{"formula": "wolframite-type scandium tantalate", "case": "Lu_Ta center, Lu doping level: 25%", "xc": "WC", "calculated widest DOS gap near the Fermi level EF [eV]": 3.582, "calculated energy gap between occupied and unoccupied states [eV]": 0.000}